Simulation summary

Task: estimate the PET-OMat-S+D3(BJ) (machine-learned potential) result for Hg2SSe (space group Cc).
Answer: enthalpy of formation -0.17 eV atom⁻¹

Q: What does revPBE give for Ba$_3$Mn$_2$Se$_8$ (space group R$\bar{3}$m, #166) (remark: doubtful: it includes the strain energy of another functional's geometry)?
A: The enthalpy of formation is -0.95 eV atom⁻¹.

Task: estimate the SevenNet-0 (machine-learned potential) result for KNCO (space group R3m, #160).
Answer: enthalpy of formation -1.08 eV atom⁻¹

In experiments on NaFeO2 (phase not stated), the formation enthalpy is -706.1 kJ/mol (298.15 K).
Task: estimate the optB86b-vdW result for NaFeO2 (space group P41212) (started as P212121) (remark: not the ground state; doubtful: it includes the strain energy of another functional's geometry).
Answer: enthalpy of formation -1.46 eV atom⁻¹

Experiment gives SrTiO3 (cubic, Pm-3m) a formation enthalpy of -1684 kJ/mol.
Task: estimate the RPBE result for SrTiO3 (space group R3m) (remark: doubtful: it includes the strain energy of another functional's geometry).
Answer: enthalpy of formation -2.95 eV atom⁻¹

Task: estimate the LDA result for ScInO3 (space group R32) (remark: doubtful: it includes the strain energy of another functional's geometry).
Answer: enthalpy of formation -2.95 eV atom⁻¹

Task: estimate the r²SCAN result for Au$_6$BSi$_2$ (space group P$\bar{6}$2m, #189) (remark: doubtful: it includes the strain energy of another functional's geometry).
Answer: enthalpy of formation 0.31 eV atom⁻¹

Task: estimate the SevenNet-l3i5 (machine-learned potential) result for MgHgZnO3 (space group P3m1).
Answer: enthalpy of formation -1.33 eV atom⁻¹

Q: What does PBE give for SrCo$_9$Pb$_2$ (space group P4/mbm, #127)?
A: The enthalpy of formation is 0.23 eV atom⁻¹.

Task: estimate the MACE-MPA-0 (machine-learned potential) result for Cd$_7$SSe$_6$ (space group Imm2, #44).
Answer: enthalpy of formation -0.64 eV atom⁻¹

Q: What does PBE give for NiAsS (space group Immm) (remark: doubtful: it includes the strain energy of another functional's geometry)?
A: The enthalpy of formation is -0.04 eV atom⁻¹.

Task: estimate the AM05 result for WVN$_2$ (space group P4/mmm, #123) (remark: doubtful: it includes the strain energy of another functional's geometry).
Answer: enthalpy of formation -0.67 eV atom⁻¹

Q: What does PW91 give for Ir$_2$Si$_3$ (space group P$\bar{3}$m1, #164) (remark: doubtful: it includes the strain energy of another functional's geometry)?
A: The enthalpy of formation is -0.43 eV atom⁻¹.

Q: What does LDA give for ordered Al$_{0.5}$Sc$_{0.25}$In$_{0.25}$N (space group P2/m, #10)?
A: The enthalpy of formation is -1.32 eV atom⁻¹.

Q: What does optB86b-vdW give for LaMoN$_3$ (space group P4mm, #99) (remark: doubtful: it includes the strain energy of another functional's geometry)?
A: The enthalpy of formation is -1.11 eV atom⁻¹.

Q: What does PBE give for SnSrTi2O6 (space group Amm2)?
A: The enthalpy of formation is -2.71 eV atom⁻¹.